Simulation summary

1. ZnBeTe2 (Pmc21): HSE06 high-frequency dielectric constant 7.03, refraction index 2.65, birefringence 0.043, sub-bandgap reflectance 0.205, electronic polarizability volume 16.0 Å³ per formula unit
2. Zn3BeO4 (Pmn21), T = 300 K: r2SCAN median mean free path Λ of thermal energy carriers 130 nm, median speed of heat-carrying phonons 3.1 km s⁻¹, median relaxation time of heat-carrying phonons 35 ps
3. ZrNiSi (Pnma): HSE06 with spin–orbit coupling conductivity-to-relaxation-time ratio (undoped, c direction, 300 K) 30 ×10¹⁸ per Ω m s, conductivity-to-relaxation-time ratio (undoped, c direction, 600 K) 31 ×10¹⁸ per Ω m s, conductivity-to-relaxation-time ratio (undoped, c direction, 900 K) 36 ×10¹⁸ per Ω m s
4. parsonsite (Pb2UO2(PO4)2): r2SCAN Pb phonon band center 74 1/cm, U phonon band center 147 1/cm, P phonon band center 630 1/cm, O phonon band center 465 1/cm
5. Ba3Al2Sn2 (Immm): r2SCAN root-mean-square displacement of Ba along one axis at 0 K 0.042 angstrom, root-mean-square displacement of Al along one axis at 0 K 0.060 angstrom, root-mean-square displacement of Sn along one axis at 0 K 0.042 angstrom
6. ordered Sr0.5Ca0.5TiN2 (P4mm): r2SCAN largest longitudinal component of the piezoelectric stress tensor in any direction 0.89 C m⁻², max. longitudinal piezo coefficient d 8.1 pC/N, maximum shear piezoelectric coefficient d 21.0 pC/N, magnitude of d_h 0.1 pC/N, maximum longitudinal piezoelectric voltage coefficient 29.9 mV m/N, maximum thickness-mode electromechanical coupling coefficient k_t² 1.6 %
7. BaAuScSe3 (P21/m): r²SCAN with spin–orbit coupling (remark: The undoped crystal's own electrons and holes change the coefficient by 10 μV/K or more up to 10¹⁹ per cm³ at 600 K and up to 10²⁰ at 900 K, and the second set's often at heavier doping and lower temperature too. Those values, of which some even have their sign reversed, hang on the gap, and on giving electrons and holes the same relaxation time. r2SCAN usually makes a gap too narrow. HSE06 gives these bands a gap of 0.87 eV) intrinsic carrier conc. (T = 300 K) 1e+16 per cm³, intrinsic carrier conc. (T = 600 K) 1.4e+18 per cm³, intrinsic carrier conc. (T = 900 K) 9.2e+18 per cm³
8. spinel Tm2CdS4: r2SCAN ε(0) 13
9. ScFeGe (P-62m): r2SCAN (remark: may be too low, without LO-TO splitting) phonon cutoff frequency 311 1/cm
10. Ba3ZnTiWO9 (P63mc): HSE06 high-frequency dielectric constant 4.13, refraction index 2.03, birefringence 0.015, sub-bandgap reflectance 0.116, electronic polarizability volume 25.3 Å³ per formula unit
11. HoCuPb (P63mc): r²SCAN with spin–orbit coupling (remark: The undoped crystal's own electrons and holes change the coefficient by 10 μV/K or more up to 10²⁰ per cm³ at 300 K, up to 10²⁰ at 600 K and up to 10²¹ at 900 K, and the second set's often at heavier doping and lower temperature too. Those values, of which some even have their sign reversed, hang on the overlap, and on giving electrons and holes the same relaxation time. r2SCAN can close a real gap. In the DFT code and without spin-orbit coupling, HSE06 gives these bands no gap) intrinsic carrier conc. (T = 300 K) 4.3e+20 per cm³, intrinsic carrier conc. (T = 600 K) 4.6e+20 per cm³, intrinsic carrier conc. (T = 900 K) 5.1e+20 per cm³
12. BaSrAuAs (F-43m): r²SCAN and r²SCAN+rVV10 (remark: signs depend on the cell's orientation) bare electronic contribution to r41 0.61 pm/V
13. Fe2TiO4 (C2/c): r²SCAN+U F_vib(50 K) 63 meV per atom, F_vib(100 K) 61 meV per atom, F_vib(200 K) 52 meV per atom, F_vib(298 K) 36 meV per atom, F_vib(600 K) -52 meV per atom, F_vib(1000 K) -224 meV per atom
14. FeGe(BO3)2 (P-1): HSE06 high-frequency dielectric constant 3.38, refraction index 1.84, birefringence 0.110, sub-bandgap reflectance 0.087, electronic polarizability volume 9.46 Å³ per formula unit
15. InAl3N4 (Cm), Al 2p3/2 core level: HSE06 core-level-to-VBM binding energy difference 71.40 eV
16. La2NSeF (C2/m), T = 300 K: r2SCAN median speed of the phonons responsible for heat conduction along the easiest heat-flow direction 1.6 km s⁻¹, median phonon scattering time for heat-carrying modes in the direction of best heat conduction 7.7 ps
17. Ca5Ta4O15 (P-3c1): r2SCAN rms displacement of Ca along c at 298 K 0.105 angstrom, rms thermal displacement of Ca atoms normal to the c axis at 298 K 0.077 angstrom, rms displacement of Ta along c at 298 K 0.055 angstrom, rms thermal displacement of Ta atoms normal to the c axis at 298 K 0.054 angstrom, rms displacement of O along c at 298 K 0.090 angstrom, rms thermal displacement of O atoms normal to the c axis at 298 K 0.081 angstrom
18. ordered Hf0.125Ti0.875N (Fm-3m): PBEsol with spin–orbit coupling resistivity temperature coefficient α at 300 K 0.44 % per K, specific electrical resistance at 77 K 1.3 micro-ohm cm, electrical resistivity ρ at 300 K of a 8 nm wire oriented along the most favourable of the three axes 23 micro-ohm cm, current-weighted electron mean free path at 300 K 3.9 nm, Drude lifetime τ_D at T = 300 K 5.4 fs, κ_el at 300 K from the Wiedemann–Franz relation 41 W/m·K
19. CsAgNpS3 (Cmcm), T = 300 K: r²SCAN+rVV10 third- to second-order force ratio F_3/F_2 in percent at classical thermal displacements 21, four-phonon share of heat-carrying phonon scattering in per cent 13, percentage of lattice thermal conductivity from wave-like tunnelling 3
20. WN2 (Fd-3m): r2SCAN root-mean-square displacement of W along one axis at 0 K 0.030 angstrom, root-mean-square displacement of N along one axis at 0 K 0.069 angstrom
21. orthorhombic GdScO3, T = 300 K: r2SCAN cutoff frequency for 50% of the phonon heat transport 56 1/cm, cutoff frequency for 90% of the phonon heat transport 258 1/cm
22. AgMnF4 (P21/c): r²SCAN+U E_above_hull 0.0 meV per atom, density 5.08 g/cm^3
23. Li2NiW2O8 (P-1): r²SCAN+U and HSE06 frequency of the strongest IR mode 801 1/cm, absolute infrared intensity of the most intense band 1841 km/mol, total integrated IR intensity 11211 km/mol, frequency of the highest polar LO mode 969 1/cm
24. ordered MgSn0.5Ge0.5P2 (I-4): r2SCAN RMS displacement per Cartesian direction of Mg atoms at 0 K 6.0 pm, RMS displacement per Cartesian direction of Mg atoms at 300 K 10.8 pm, RMS displacement per Cartesian direction of P atoms at 0 K 5.1 pm, RMS displacement per Cartesian direction of P atoms at 300 K 9.4 pm, RMS displacement per Cartesian direction of Ge atoms at 0 K 4.1 pm, RMS displacement per Cartesian direction of Ge atoms at 300 K 8.7 pm
25. Sr2MgAsP (Cmc21), electrons: r²SCAN with spin–orbit coupling maximum PF/τ at 300 K 6.0 ×10¹⁰ W/(m K² s), maximum PF/τ at 600 K 19 ×10¹⁰ W/(m K² s), maximum PF/τ at 900 K 35 ×10¹⁰ W/(m K² s)
26. Sr2Mg3F10 (C2/m): r2SCAN (remark: has imaginary modes) phonon ω_min (imaginary modes negative) -95 1/cm, phonon cutoff frequency 608 1/cm, maximum longitudinal phonon frequency at the Gamma point 608 1/cm
27. orthorhombic MgSiN2: r2SCAN Raman shift of the strongest line 626 1/cm, percentage contribution of the strongest mode to the total integrated Raman intensity 17, scattering efficiency of the most intense Raman band 12 ×10⁻⁹ per cm per sr, combined scattering efficiency of all Raman-active modes 71 ×10⁻⁹ per cm per sr, average electronic contribution to the dielectric constant 4.08
28. Ni2PdTiO6 (R3): r²SCAN+U root-mean-square displacement of Ni along one axis at 298 K 0.064 angstrom, root-mean-square displacement of Pd along one axis at 298 K 0.049 angstrom, root-mean-square displacement of Ti along one axis at 298 K 0.061 angstrom, root-mean-square displacement of O along one axis at 298 K 0.070 angstrom
29. gamma-TeO2 (P212121), electrons: HSE06 with spin–orbit coupling thermopower S with 1e+18 carriers/cm³ at 300 K -515 uV/K, thermopower S with 1e+19 carriers/cm³ at 300 K -320 uV/K, thermopower S with 1e+20 carriers/cm³ at 300 K -145 uV/K, thermopower S with 1e+21 carriers/cm³ at 300 K -48 uV/K
30. alpha-ZnP2: r2SCAN highest electromechanical coupling k² in the thickness-shear mode 0.0 %, maximum effective transverse piezoelectric coefficient e_31,f 0.01 C m⁻², highest piezoelectric harvester figure of merit 0 GPa
31. SrMg2F6 (P-31m), T = 600 K: r2SCAN lattice thermal conductivity along the a axis 3.1 W/m·K, κ_ph ∥ b 3.1 W/m·K, κ_ph ∥ c 2.1 W/m·K
32. Er3Ag3Ga8 (Immm): r2SCAN root-mean-square displacement of Er along one axis at 298 K 0.087 angstrom, root-mean-square displacement of Ag along one axis at 298 K 0.103 angstrom, root-mean-square displacement of Ga along one axis at 298 K 0.093 angstrom